formula, space group, system, method, remark, surface energy γ [J m⁻²]
Fe2CoAl, F-43m, "(110) surface, 6.0 Å film", PBEsol+SOC, -, 2.56
Ag4Pd5(100), I4/mmm, 12.6 Å film, r²SCAN, -, 1.58
Ge3Se4, C2/m, "(010) surface, 3.7 Å film", GGA-PBEsol, -, 0.27
LaPt2Zn2, I4/mmm, "(100) surface, 6.0 Å film", PET-OMAD-S (machine-learned potential), -, 1.20
stannite-type HgCu2GeS4(100), -, 8.2 Å film, r²SCAN, -, 0.71
InPt3(0001), P6_3/mmc, 6.9 Å film, r²SCAN, -, 1.43
InRu4Sc5(110), P4/mmm, 6.8 Å film, r²SCAN+D3(BJ)-ATM, -, 2.10
Ir2CoAl4, R-3m, "(0001) surface, 13.3 Å film", GGA-PBEsol, -, 1.63
D03 Ta3W, Fm-3m, "(110) surface, 9.2 Å film", r²SCAN+SOC, -, 2.76
MgCuP, P4/nmm, "(001) surface, 18.3 Å film", HSE, -, 0.80
AuFrI2Cl(100), I4/mmm, 12.2 Å film, HSE, -, 0.08
Zn2Au2MgSr(11-20), P-3m1, 4.5 Å film, GGA-PBEsol, -, 0.97
Fe2LaSi(11-20), R3m, 5.9 Å film, r²SCAN+SOC, doubtful: it includes the strain energy of another functional's geometry, 1.48
BaTiV2O8, P-3m1, "(10-10) surface, 14.3 Å film", LDA+U, doubtful: it includes the strain energy of another functional's geometry, 1.26
Sn4Co(110), Ccce, 10.9 Å film, PET-OMat-S (machine-learned potential), -, 0.57
Ni6Fe(11-20), R-3, 9.8 Å film, SevenNet-0 (machine-learned potential), -, 2.14
LaNiO6I, P312, "(11-20) surface, 10.4 Å film", LDA, doubtful: it includes the strain energy of another functional's geometry, 0.49
Ti2NiAl, I4/mmm, "(100) surface, 10.3 Å film", PET-OMat-S (machine-learned potential), -, 1.71
EuCuGa3, I4mm, "(100) surface, 6.3 Å film", HSE, not the ground state; doubtful: it includes the strain energy of another functional's geometry, 0.98
HfZrSn, P4/nmm, "(100) surface, 10.2 Å film", r²SCAN+rVV10, doubtful: it includes the strain energy of another functional's geometry, 2.05
Zr3Co2PdAl3, P-62m, "(10-10) surface, 18.0 Å film", HSE, doubtful: it includes the strain energy of another functional's geometry, 2.27
NiCuSn6, R-3, "(11-20) surface, 9.3 Å film", r²SCAN, -, 0.57
In2Pd5Ge(100), Pbam, 14.0 Å film, rev-vdW-DF2, doubtful: it includes the strain energy of another functional's geometry, 1.16
La3IrAu, Cmcm, "(110) surface, 11.9 Å film", r²SCAN+SOC, doubtful: it includes the strain energy of another functional's geometry, 0.94
ZnRh2Ge(110), Fm-3m, 8.4 Å film, HSE, doubtful: it includes the strain energy of another functional's geometry, 1.32
In5S7(110), C2/m, 3.6 Å film, PET-MAD-S 1.6 (machine-learned potential), -, 0.36
BaRhCu2, R3m, "(11-20) surface, 8.6 Å film", LDA, doubtful: it includes the strain energy of another functional's geometry, 1.16
GaRh2CaGe(100), I4mm, 6.2 Å film, MACE-MPA-0 (machine-learned potential), -, 1.28
Bi2RhMg6(10-10), P-62m, 21.1 Å film, r²SCAN+SOC, doubtful: it includes the strain energy of another functional's geometry, 0.44
Ta2AgAl3, P63/mmc, "(10-10) surface, 4.5 Å film", GGA-PBEsol, -, 2.21
sodium bismuthide (Na3Bi), P-3c1, "(0001) surface plane, 14.4 Å film", PET-OMat-S (machine-learned potential), -, 0.22
ZnPtRhTi(100), I-4m2, 6.0 Å film, PET-OMat-S (machine-learned potential), -, 1.96